Simulation summary

Task: estimate the r²SCAN result for orthorhombic NdTiO2N (space group P212121) (remark: 4f moments left out).
Answer: magnetic moment 0.00 Bohr magnetons per atom